{"formula": "AlB2-type VB2", "xc": "r2SCAN", "mean Bader charge (V) [e]": 1.31, "mean Bader charge (B) [e]": -0.65}
{"formula": "C14H15BrN2O", "sg": "P-1, no. 2", "xc": "r2SCAN+rVV10 shifted to the HSE06 gap", "refractive index at 589 nm (at 33° from a)": 1.61, "refractive index at 589 nm (at 46° from c)": 1.88, "refractive index at 589 nm (at 38° from b)": 2.02}
{"formula": "Rh6MoTa", "sg": "P-6m2, no. 187", "xc": "r2SCAN", "states at Fermi level with spin-orbit coupling [per eV per atom]": 0.60}
{"formula": "NiSeO4·H2O", "sg": "C2/c, no. 15", "xc": "r2SCAN+U", "mean Bader basin volume (Ni) [Å³]": 8.9, "mean Bader basin volume (H) [Å³]": 1.6, "mean Bader basin volume (Se) [Å³]": 8.0, "mean Bader basin volume (O) [Å³]": 14.6}
{"formula": "InIrSr3", "sg": "Pmmn, no. 59", "xc": "r2SCAN", "energy of formation [eV/atom]": -0.28}
{"formula": "AlIn3Mg12", "sg": "P4/mmm, no. 123", "xc": "r2SCAN", "electrons per atom (filled shells, In 5s)": 1.7, "band centre from the Fermi level (filled shells, In 5s) [eV]": -5.60, "electrons per atom (filled shells, In 5p)": 3.5, "band centre from the Fermi level (filled shells, In 5p) [eV]": -2.50, "electrons per atom (filled shells, Al 3p)": 3.5, "band centre from the Fermi level (filled shells, Al 3p) [eV]": -2.41}
{"formula": "HfScCuS4", "sg": "Imma, no. 74", "xc": "r2SCAN shifted to the HSE06 gap", "theoretical onset above band gap [eV]": 0.05, "onset of direct absorption at 10 per μm [eV]": 2.64, "direct absorption at 589 nm [per μm]": 4.8, "efficiency of an ideal solar cell 0.5 μm thick by direct absorption [%]": 27.9}
{"formula": "SrCuGa6", "sg": "P4/mmm", "xc": "r2SCAN", "volume [Å³/atom]": 18.9}
{"formula": "V2CaO5", "sg": "Cmcm, no. 63", "xc": "r2SCAN+U", "net moment [μB/atom]": 0.00}
{"formula": "RuV3Ta2", "sg": "R-3m, no. 166", "xc": "r2SCAN", "colour CIELAB (L*)": 83, "colour CIELAB (a*)": -1, "colour CIELAB (b*)": 1, "colour CIELAB (C*)": 2}
{"formula": "BiSnSr4", "sg": "P4/mmm, no. 123", "xc": "r2SCAN", "plasma frequency [eV]": 2.28, "rms Fermi velocity [×10⁵ m/s]": 4.48, "resistivity times mean free path [×10⁻¹⁶ Ω m²]": 45.8, "lowest plasma frequency [eV]": 2.25, "highest plasma frequency [eV]": 2.33, "resistivity times mean free path along best axis [×10⁻¹⁶ Ω m²]": 44.9}
{"formula": "RbK2In3Br6", "sg": "C2/m", "xc": "r2SCAN+rVV10", "hole mass (along b) [m_e]": 4.6, "hole mass (at 5° from c) [m_e]": 6.7, "hole mass (at 5° from the normal to the bc plane) [m_e]": 28}
{"formula": "Li5SbS4", "sg": "Immm, no. 71", "xc": "HSE06", "theoretical band gap [eV]": 1.89}
{"formula": "MnY2O2Se2", "sg": "C2/m, no. 12", "xc": "r2SCAN", "mean Bader charge (Y) [e]": 2.12, "mean Bader charge (Mn) [e]": 1.32, "mean Bader charge (O) [e]": -1.42, "mean Bader charge (Se) [e]": -1.36}
{"formula": "Ga5CoLi", "sg": "P4/mmm, no. 123", "xc": "r2SCAN", "width of hyperbolic range [eV]": 0.00, "mean interband ε2 from 800 to 2500 nm": 37}
{"formula": "Cu2P7", "sg": "C2/m, no. 12", "xc": "r2SCAN", "mean Bader charge (Cu) [e]": 0.31, "mean Bader charge (P) [e]": -0.09}
{"formula": "NaBiGeS3", "sg": "P21/m", "xc": "r2SCAN+rVV10 shifted to the HSE06 gap", "refractive index at long wavelengths": 2.90, "electronic permittivity": 8.41, "refractive index at 589 nm": 3.42, "birefringence at long wavelengths": 0.532, "birefringence at 589 nm": 1.349, "onset of direct absorption at 1 per μm [eV]": 1.88}
{"formula": "Bi3AlPd12", "sg": "P4/mmm, no. 123", "xc": "r2SCAN", "absorption of a small sphere in water (400 to 700 nm) [μm²/μm³]": 12, "absorption of a small sphere in water (700 to 1350 nm) [μm²/μm³]": 3.3}
{"formula": "Cs2Al2O7H6", "sg": "Aea2, no. 41", "xc": "r2SCAN", "field gradient Vzz (Cs) [×10²¹ V/m²]": 8.19, "field gradient's asymmetry (Cs)": 0.20, "quadrupole coupling size (Cs) [MHz]": 0.679, "highest NQR line (Cs) [MHz]": 0.145, "field gradient Vzz (Al) [×10²¹ V/m²]": -1.22, "field gradient's asymmetry (Al)": 0.43}
{"formula": "Ru4Zr3Hf", "sg": "R-3m, no. 166", "xc": "r2SCAN", "shear modulus [GPa]": 93.6, "Young's modulus [GPa]": 242, "Poisson ratio": 0.29, "density [g/cm³]": 10.3, "hydrostatic bulk modulus [GPa]": 196, "universal anisotropy index": 0.44}
{"formula": "Rh2Zr3Y2", "sg": "C2/m, no. 12", "xc": "r2SCAN", "volume [Å³/atom]": 22.9}
{"formula": "ZrSiSb", "sg": "P4/nmm, no. 129", "xc": "r2SCAN", "resistivity times mean free path along worst axis [×10⁻¹⁶ Ω m²]": 50.5}
{"formula": "CrPdCs2S4", "sg": "Fddd, no. 70", "xc": "r2SCAN+rVV10 shifted to the HSE06 gap", "theoretical onset above band gap [eV]": 0.08, "onset of direct absorption at 10 per μm [eV]": 1.77, "direct absorption at 589 nm [per μm]": 18, "efficiency of an ideal solar cell 0.5 μm thick by direct absorption [%]": 30.0}
{"formula": "C6H4O2NBr", "sg": "P-1, no. 2", "xc": "r2SCAN+rVV10", "hole mass (at 4° from [11−1]) [m_e]": 1.2, "hole mass (at 13° from [1−1−1]) [m_e]": 5.6}